Computed values

* H atom transfer from adsorbed CH3CHCHC(CH3)O to the Si-terminated CoSi2(111) surface, leaving CH3CCHC(CH3)O*: RPBE//rev-vdW-DF2 energy barrier for the surface reaction from the adsorbed initial state 0.55 eV, transition-state level on the energy profile, with the gas-phase reactant as zero 0.31 eV
* SiH3N(CH3)2* → SiH2N(CH3)2* + H* on Ni/Si-terminated NiSi(111): optB88-vdW//rev-vdW-DF2 (remark: the same calculation in rev-vdW-DF2 missed its lab check; the saddle has no imaginary mode on a rigid slab; it probably has a faster way to split; the saddle is mainly another motion than the bond's breaking) energy barrier for the surface reaction from the adsorbed initial state 0.13 eV, transition-state level on the energy profile, with the gas-phase reactant as zero -1.11 eV